DFT results

compound & symmetry & system & functional & remark & result \\
\hline
TaN(100) (cubic, clean, distorted) & - & Cl atom (in ClH2Si; bonded to Si, and to Ta of the surface) of reacted SiH2Cl2 (split into ClH2Si (on Ta) and Cl (on Ta)), surface coverage 0.65 nm⁻² & PBEsol ΔSCF on r2SCAN+rVV10 geometries & its lab check passed, but had no case like this; the thin slab distorts; the surface is metastable, as it has a lower form; the slab is probably too thin, so it may be 0.4 eV off; other products may be lower & Cl 2p3/2 core-level binding energy (CLBE, Fermi-level reference, aligned to one measured peak) 199.99 eV \\
initially bare amorphous HfO2 surface at an adsorbed HCl coverage of 15.1 nm⁻² & - & A = 1.20 nm² per surface cell & r2SCAN+rVV10 & a rebuilt layer, which a real surface needn't reach; from a provisional projection; one patch of a glass that a learned potential made & mean ICOHP of the intact O–Hf back bonds before modification, for surface O bonded to 1 H of the added atoms -4.85 eV; average O-Hf back-bond ICOHP after surface modification (unbroken bonds, surface O with 1 added H) -4.23 eV \\
surface dissociation step CH3C(CH)CH* + * → CH3C(C)CH* + H* on Al/Sc-terminated Al3Sc(111) & - & - & harmonic transition-state theory on RPBE//rev-vdW-DF2 & - & log10(kf/s⁻¹) at 200 °C -1.4; log10(kf/s⁻¹) at 300 °C 1.2; log10(kf/s⁻¹) at 400 °C 3.0; log10 of the reverse rate constant in s⁻¹ at 300 °C, per site at unit coverages 5.2 \\
AlH(acac) adsorbed on Al/Co-terminated CoAl(110) & - & acac: acetylacetonate & optB88-vdW//rev-vdW-DF2 & the same calculation in rev-vdW-DF2 missed its lab check & energy of formation from Al(s), CH4(g), H2O(g) and H2(g) 1.13 eV \\
amorphous InGaZnO4 (cooled at 270 K/ps) & - & O atom (bonded to 1 Ga and 3 Zn; to 1 Ga and 2 Zn without the defect; 3.68 Å from the defect) at an O vacancy holding two H (charge +2; as one H on metal and a hydroxyl; the missing O was bonded to 1 In, 1 Ga and 2 Zn; nearest metals Ga at 1.8 Å, Zn at 2.1 Å, In at 2.3 Å, Zn at 2.5 Å and Zn at 3.3 Å) & r2SCAN & such values missed their lab check; a learned potential made the glass & ¹⁷O C_Q -3.93 MHz; electric-field-gradient (EFG) asymmetry η 0.49 \\
gas-phase dissociative ionization e⁻ + Si(CH2Ph)(OMe)3 → Si(OMe)3⁺ + CH2Ph + 2 e⁻ & - & - & r2SCAN-D4//ωB97X-D3(BJ) & not checked against measurements & 0 K thermochemical limit for the reaction 9.46 eV \\
C at the coincidence interface of Rh(111) with Si-terminated 3C-SiC(111) & - & one solute atom per 0.75 nm², matched at 4:3 surface cells, rotated by 30°, SiC strained by 0.7% and 0.7% & r2SCAN & not checked against measurements; an idealized interface, with no sites tried inside the SiC; the conductor would break within itself first; includes a transfer of charge that parted faces wouldn't have & E_seg^FS, interstitial solute from bulk Rh to the SiC fracture surface (negative = bound) -0.39 eV \\
Si & Fd-3m & extrinsic stacking fault on (111), repeated every 50 Å & TASK on r2SCAN geometries & not checked against measurements; a shift away from the gap comes only from the repetition & computed narrowing of the energy gap Eg 0.014 eV; VBM shift relative to the perfect crystal 0.049 eV; conduction-band-edge shift with respect to the defect-free crystal, ΔE_CBM 0.035 eV \\
dissociation of WF3Cl2 into WF3Cl and Cl in the gas phase & - & - & r2SCAN-D4//ωB97X-D3(BJ) & not checked against measurements; a ground state's spin is unsure & bond dissociation energy (BDE) at 0 K 3.61 eV \\
second transition state in the aqueous oxidation of the Ge-Si bond of GeHF2-SiH3 (a cluster model of SiGe) by H2O2 & - & 3 further explicit waters, etchant at 1 mol/L, multistep oxidation; at this point: Ge-Si breaks and H transfer & B3LYP-D4/C-PCM & - & Ge-Si bond distance (bond to the leaving group) 2.769 Å; abs(ν_imag) 323 cm^-1 \\
Pd/Si-terminated Fe2P-type Pd2Si(0001) under a thin melt-quenched TiN layer & - & layer of 44 atoms per nm², mean of 2 samples, cut with its top layer 1.75 Å above the next (Pd/Si) layer, termination variant 1, 145 Å² surface cell & r2SCAN & a learned potential made the layer & average Pd–N bond length between deposited atoms and the substrate 2.27 Å; average Pd–Ti bond length between deposited atoms and the substrate 2.96 Å; average Si–N bond length between deposited atoms and the substrate 1.84 Å; average Si–Ti bond length between deposited atoms and the substrate 2.85 Å \\
Ru/Si-terminated CsCl-structured RuSi(110) with adsorbed cyclo[CH(SiCl3)CHCHCHCH] & - & - & rev-vdW-DF2 & - & shortest C-Ru distance (adsorbate C, surface Ru) 2.29 Å; Cl-Si bond length of the adsorbed species 2.05 Å; Si-C bond length of the adsorbed species 1.89 Å; longest C-C bond length in the adsorbate 1.52 Å \\
bare anatase TiO2(001) & - & surface Ti atom (bonded to 5 O; 0.6 Å below the surface's top heavy atom; one of 9 alike) & r2SCAN ΔSCF on r2SCAN+rVV10 geometries & the real surface's full reconstruction is left out; its calibration, in a metal, may not carry over; less sure, as electrons probably drifted into a level that the hole pulls down; less sure for a transition metal in a compound & Ti 2p3/2 ionization potential (IP, relative to vacuum, aligned to one experimental line) 462.53 eV \\
amorphous In-Ga-Zn oxide (In:Ga:Zn = 3:2:1) & - & O atom (neighbours Zn at 1.93 Å (which has 4 O), Zn at 2.00 Å (4 O), In at 2.15 Å (6 O), In at 2.37 Å (6 O); H at 2.27 Å; 2.28 Å from the defect) at interstitial H (charge 0; as H on metal; nearest metals Zn at 1.7 Å, Ga at 2.5 Å, In at 2.8 Å, Ga at 2.9 Å and In at 2.9 Å) & r2SCAN & a learned potential made the glass; this form is never the stable one in HSE06 & site-projected s spin magnetisation (PAW sphere) 0.008 electrons; np↑ − np↓ within the atomic PAW sphere 0.208 electrons \\
otherwise H-covered 4H-SiC(0001) with bilayer steps & - & reaction NH3(g) → NH2* + H* (dissociative adsorption) at two neighbouring atoms of a step's edge (bare C and bare C), 2.62 nm² cell & ωB97M-V//r2SCAN+rVV10 & not checked against measurements & energy of adsorption before reaction, with negative values for bound states -1.52 eV; product energy referenced to the separated reactants -3.15 eV \\
Fe-for-Ti substitution complexed with V_O at a tetragonal PbTiO3 180° DW (wall plane (100)) & - & with a and b clamped to SrTiO3, charge +1, defect at (0.5, 0.5, 0.5) and (0.5, 0.5, 0) of the non-polar parent's cell, one defect per 65 Å² of wall & r2SCAN on r2SCAN+rVV10 geometries & not checked against measurements; the defect partly reverses its neighbours; uncorrected for its images' field, which can attract the wall & binding energy of the defect to the domain wall, positive for attraction 0.180 eV; defect energy offset between the two domains, magnitude 0.114 eV \\